Computed values

melt-quenched amorphous InGaZnO4 (quench rate 3 K/ps), O atom (bonded to 1 In and 1 Ga; 3.94 Å from the defect) at interstitial H (charge -1; as a hydroxyl; nearest metals Zn at 2.5 Å, Ga at 2.7 Å, Ga at 2.8 Å, Zn at 2.8 Å and In at 2.9 Å); HSE06 on r²SCAN geometries (remark: such values missed their lab check; a learned potential made the glass; metals trap two of the electrons, and in HSE06 such forms are almost never as stable as charge +1; the sign means little, as η is near 1); quadrupole coupling C_Q of ¹⁷O 5.34 MHz
amorphous Ga2O3 (a-Ga2O3), O atom (bonded to 3 Ga; 2.68 Å from the defect) (the lower in coupling of 2 such) at an O vacancy holding one H (charge -1; as H on metal; the missing O was bonded to 3 Ga; nearest metals Ga at 1.6 Å, Ga at 1.6 Å, Ga at 2.1 Å, Ga at 3.3 Å and Ga at 3.4 Å); r²SCAN (remark: such values missed their lab check; a learned potential made the glass; metals trap two of the electrons, and in HSE06 such forms are almost never as stable as charge +1); quadrupole coupling C_Q of ¹⁷O 4.57 MHz; field-gradient asymmetry η 0.85
amorphous mixed oxide of indium, gallium and zinc in the atomic proportions 4:2:3, O atom (bonded to 2 In and 1 Ga; to 1 In, 1 Ga and 1 Zn without the defect; 3.16 Å from the defect) at an O vacancy (charge 0; the missing O was bonded to 1 In, 1 Ga and 1 Zn; nearest metals In at 1.4 Å, Zn at 1.9 Å, Zn at 2.7 Å, Ga at 3.1 Å and In at 3.4 Å); r²SCAN (remark: such values missed their lab check; a learned potential made the glass); quadrupole coupling C_Q of ¹⁷O 5.27 MHz; field-gradient asymmetry η 0.59
amorphous mixed oxide of indium, gallium and zinc in the atomic proportions 2:1:2, O atom (bonded to 2 In, 1 Ga and 1 Zn; 3.09 Å from the defect) at an O vacancy (charge 0; the missing O was bonded to 3 In; nearest metals In at 1.8 Å, In at 1.9 Å, In at 2.5 Å, In at 3.2 Å and Zn at 3.5 Å); LAK on r²SCAN geometries (remark: such values missed their lab check; a learned potential made the glass); quadrupole coupling C_Q of ¹⁷O 2.65 MHz
amorphous mixed oxide of indium, gallium and zinc in the atomic proportions 3:1:2, O atom (bonded to 3 In and 1 Zn; to 2 In and 2 Zn without the defect; 3.19 Å from the defect) at interstitial H (charge -1; as a hydroxyl; nearest metals Zn at 2.4 Å, Zn at 2.4 Å, In at 2.6 Å, In at 2.7 Å and In at 2.9 Å); HSE06 on r²SCAN geometries (remark: such values missed their lab check; a learned potential made the glass; the structure isn't a minimum in HSE06; it may ionize in a larger cell; metals trap two of the electrons, and in HSE06 such forms are almost never as stable as charge +1; includes a lasting rearrangement of the glass); quadrupole coupling C_Q of ¹⁷O 2.41 MHz
amorphous mixed oxide of indium, gallium and zinc in the atomic proportions 1:3:6, O atom (bonded to 1 Ga and 2 Zn at 1.80 to 2.13 Å), defect-free, melt-quenched sample 2; r²SCAN with semicore states (remark: such values missed their lab check; a learned potential made the glass); quadrupole coupling C_Q of ¹⁷O 3.76 MHz
amorphous mixed oxide of indium, gallium and zinc in the atomic proportions 5:1:6, O atom (bonded to 1 In and 3 Zn; 3.04 Å from the defect) at interstitial H (charge -1; as a hydroxyl; nearest metals Zn at 2.4 Å, Zn at 2.5 Å, Zn at 2.5 Å, Ga at 2.7 Å and In at 2.8 Å); HSE06 on r²SCAN geometries (remark: such values missed their lab check; a learned potential made the glass; it may ionize in a larger cell; metals trap two of the electrons, and in HSE06 such forms are almost never as stable as charge +1; includes a lasting rearrangement of the glass); quadrupole coupling C_Q of ¹⁷O -5.01 MHz
amorphous In-Ga-O with In:Ga = 1:1, O atom (bonded to 2 Ga; 2.83 Å from the defect) at interstitial H (charge -1; as a hydroxyl; nearest metals Ga at 2.3 Å, In at 2.5 Å, In at 2.8 Å, In at 3.1 Å and In at 3.4 Å); HSE06 on r²SCAN geometries (remark: such values missed their lab check; a learned potential made the glass; metals trap two of the electrons, and in HSE06 such forms are almost never as stable as charge +1; includes a lasting rearrangement of the glass; the sign means little, as η is near 1); quadrupole coupling C_Q of ¹⁷O -5.42 MHz
amorphous In-Ga-O with In:Ga = 2:1, O atom (bonded to 1 In and 3 Ga; 3.96 Å from the defect) at interstitial H (charge -1; as H on metal; nearest metals In at 1.9 Å, In at 1.9 Å, Ga at 2.5 Å, Ga at 2.6 Å and In at 3.2 Å); HSE06 on r²SCAN geometries (remark: such values missed their lab check; a learned potential made the glass; usually not the lowest form at this charge; includes a lasting rearrangement of the glass); quadrupole coupling C_Q of ¹⁷O 1.49 MHz
amorphous Ga-Zn oxide (Ga:Zn = 1:5), O atom (bonded to 4 Zn; 2.76 Å from the defect) at an O vacancy (charge 0; the missing O was bonded to 4 Zn; nearest metals Zn at 1.4 Å, Zn at 1.9 Å, Zn at 1.9 Å, Ga at 3.3 Å and Zn at 3.5 Å); r²SCAN (remark: such values missed their lab check; a learned potential made the glass); quadrupole coupling C_Q of ¹⁷O -2.66 MHz; field-gradient asymmetry η 0.34
amorphous In-Ga-Zn oxide (In:Ga:Zn = 2:1:1), O atom (bonded to 2 In and 2 Zn at 2.07 to 2.18 Å), defect-free, quenched sample 5; HSE06 on r²SCAN geometries (remark: such values missed their lab check; a learned potential made the glass); quadrupole coupling C_Q of ¹⁷O -3.61 MHz
amorphous In-Zn-O with In:Zn = 1:3, O atom (bonded to 2 In and 2 Zn; 2.90 Å from the defect) at an O vacancy holding one H (charge -1; as H on metal; the missing O was bonded to 1 In and 3 Zn; nearest metals Zn at 1.9 Å, Zn at 2.0 Å, Zn at 2.1 Å, In at 2.1 Å and Zn at 3.0 Å); HSE06 on r²SCAN geometries (remark: such values missed their lab check; a learned potential made the glass; it may ionize in a larger cell; metals trap two of the electrons, and in HSE06 such forms are almost never as stable as charge +1); quadrupole coupling C_Q of ¹⁷O -2.82 MHz
amorphous mixed oxide of indium, gallium and zinc in the atomic proportions 3:1:1, O atom (bonded to 2 In and 1 Ga; 2.82 Å from the defect) at an O vacancy (charge 0; the missing O was bonded to 3 In; nearest metals In at 1.7 Å, In at 1.8 Å, In at 2.2 Å, In at 3.2 Å and Ga at 3.6 Å); LAK on r²SCAN geometries (remark: such values missed their lab check; a learned potential made the glass); quadrupole coupling C_Q of ¹⁷O 3.60 MHz
amorphous mixed oxide of indium, gallium and zinc in the atomic proportions 1:3:2, O atom (bonded to 1 In and 2 Ga at 1.82 to 2.15 Å), defect-free, melt-quenched sample 5; r²SCAN (remark: such values missed their lab check; a learned potential made the glass); quadrupole coupling C_Q of ¹⁷O 5.54 MHz; field-gradient asymmetry η 0.39
amorphous mixed oxide of indium, gallium and zinc in the atomic proportions 2:2:1, O atom (bonded to 2 Ga and 1 Zn; 2.99 Å from the defect) at interstitial H (charge -1; as a hydroxyl; nearest metals Ga at 2.6 Å, In at 2.6 Å, Ga at 2.6 Å, In at 2.7 Å and Ga at 3.1 Å); LAK on r²SCAN geometries (remark: such values missed their lab check; a learned potential made the glass; it may ionize in a larger cell; metals trap two of the electrons, and in HSE06 such forms are almost never as stable as charge +1); quadrupole coupling C_Q of ¹⁷O 5.50 MHz